Calculated properties

1. ZnInGaO₄ [R3m, rhombohedral], Al substitutional on Ga, ordered model, neutral, averaged over directions: HSE06 (partly with r2SCAN force constants) + T-matrix and Boltzmann transport (remark: the same calculation in r2SCAN missed its lab check; the real, disordered material conducts heat much less well) κ_lat(300 K) at a defect concentration of 1×10¹⁷ cm⁻³ 25.4 W/(m K), κ_lat(300 K) at a defect concentration of 1×10¹⁸ cm⁻³ 25.4 W/(m K), κ_L at 300 K with 1 × 10¹⁹ defects/cm³ 25.3 W/(m K), phonon thermal conductivity at 300 K and a defect density of 1 × 10²⁰ cm⁻³ 24.7 W/(m K), κ_lat(300 K) at a defect concentration of 1×10²¹ cm⁻³ 21.1 W/(m K)
2. SiH3 adsorbed on Ir(111) precovered with 3.1 acac per nm², 1.61 nm² cell, acac: acetylacetonate: rev-vdW-DF2 (remark: this method missed its lab check on clean surfaces; a bond is so stretched that an adsorbate may be little more than its pieces; the layer rearranges into a higher form than its reference, and a lower one may exist; the layer has a lower arrangement that the search missed; the search may have missed a lower arrangement of the layer) formation energy with SiH₄(g) and H₂(g) as reference states -1.69 eV
3. rhombohedral InGaZnO₄ (R3m) with Ti substituting for 25% of the Ga (3.1×10²¹ dopants per cm³), crystal with Ga and Zn in separate layers, periodic array of neutral dopants, at the undoped r2SCAN lattice, site symmetry 3m: r2SCAN (remark: not checked against measurements) ⟨d_NN⟩ around Ti 1.922 Å, smallest interatomic separation between Ti and its nearest neighbors (NN) 1.885 Å, largest distance from Ti to a nearest neighbor 1.994 Å, magnitude of the Ti off-centring from the lattice site 0.00 Å, total magnetic moment per dopant 0.31 Bohr magnetons, average distance from the original host atom to its nearest neighbors before substitution 1.932 Å
4. a-SiO₂ with F coverage of 4.1 nm⁻², N atom (bonded to H and 2 C; donating an H bond to F) of intact adsorbed imidazole, coverage 0.69 per nm²: HSE06 ΔSCF on r2SCAN+rVV10 geometries (remark: its lab check passed, but had no case like this; one small patch, and a learned potential made the glass; the surface is metastable, as it has a lower form) N 1s core ionization energy (relative to the vacuum level of the surface with no adsorbate, calibrated using one experimental peak) 407.88 eV
5. Cl on an Al site at the Σ9 (221)[11̄0] symmetric tilt grain boundary of CsCl-structured NiAl, one solute atom per 0.74 nm²: RPBE (remark: not checked against measurements; the cut leaves faces that lie above the crystal's plain ones) Rice-Wang embrittlement energy per solute atom, signed negative for embrittlers and positive for cohesion enhancers, solute at its lowest-energy site on either fracture surface -3.65 eV
6. (0001)-oriented wurtzite-phase ZnO, surface-hydroxylated to 5.6 bridging OH groups/nm², surface Zn atom (bonded to 3 O, and to O of the adsorbate; 1.3 Å below the adsorbate-free surface's top heavy atom; Zn-O 1.96 to 1.98 Å, Zn-adsorbate O 2.06 Å) beside intact adsorbed acetic acid, coverage 0.92 per nm²: r2SCAN ΔSCF on r2SCAN+rVV10 geometries (remark: the slab has an unscreened polarization field; the slab's own field lowers the top's lines by roughly 0.2 eV against the substrate's; its calibration, in a metal, may not carry over; at best metastable, as a reacted form is lower; a bond of the surface opens) Zn 2p3/2 core ionization energy (relative to the vacuum level of the surface with no adsorbate, calibrated using one experimental peak) 1024.47 eV
7. Mo₂N [I4₁/amd, tetragonal], Cl randomly substituted for N, 6.2 per 100 lattice sites, or 19% of the N sites, atoms at rest, averaged over directions: r2SCAN + Kubo-Greenwood on PBEsol geometries (remark: not checked against measurements; the perfect host distorts too; even the perfect host changes shape in PBEsol, so it may not keep this structure; a cell changed shape, which a film might not allow; not fully relaxed) residual electrical resistivity 121 μΩ cm, residual resistivity per unit defect concentration 19 μΩ cm per % of sites
8. 4H-SiC(0001):OH (all top Si atoms singly terminated), adsorbed product of the step O-H* + SiMe3(NMe2) → O-SiMe3* + HNMe2, coverage 1.02 per nm²: r2SCAN on r2SCAN+rVV10 geometries (remark: an idealized termination; the product may have lower forms) vacuum level with the adsorbate relative to that of the adsorbate-free surface -0.22 eV
9. clean Mo(110), reaction Me* + H* → CH4 (ligand's removal by adsorbed hydrogen; following CH4 → Me* + H*), 1.12 nm² cell: r2SCAN+rVV10 d(H–C) at the TS (bond formed) 1.49 Å, TS bond length r(H–Mo), shortest of 3 bonds broken in the reaction 2.09 Å, TS bond length r(H–Mo), longest of 3 bonds broken in the reaction 4.87 Å, TS bond length r(C–Mo), shortest of 3 bonds broken in the reaction 2.48 Å, TS bond length r(C–Mo), longest of 3 bonds broken in the reaction 3.56 Å, lower bound on ν‡ (imaginary mode, absolute value) 963 cm⁻¹
10. amorphous Al2O3 with 7.2 OH per nm², reaction O-H* + Si(nPr)Cl3 → O-Si(nPr)Cl2* + HCl (Si(nPr)Cl3 = trichloro(propyl)silane), 1.11 nm² cell: optB88-vdW//r2SCAN+rVV10 (remark: r2SCAN+rVV10 missed its lab check on barriers; one patch of a glass that a learned potential made; other bonds change too; the slab has a lower form) transition-state energy referenced to the reactants at infinite separation -0.78 eV
11. CH₃I(ads) → CH₃(ads) + I(ads) on TiN(100) with mixed N/Ti termination: harmonic transition-state theory on r2SCAN+rVV10//rev-vdW-DF2 (remark: the same calculation in rev-vdW-DF2 missed its lab check on barriers) decadic logarithm of the forward rate coefficient in s⁻¹ at 200 °C 12.6, decadic logarithm of the forward rate coefficient in s⁻¹ at 300 °C 12.6, decadic logarithm of the forward rate coefficient in s⁻¹ at 400 °C 12.6, log10(k_rev/s⁻¹) at 300 °C, per site at unit coverages -3.3, reactive sticking coefficient at 300 °C (log10) 0.0
12. process NHF₂(g) + e⁻ → NF₂(g) + H⁺(g) + 2e⁻: CCSD(T)//ωB97X-D3(BJ) (remark: not checked against measurements) thermodynamic energy threshold E_thr at 0 K 16.72 eV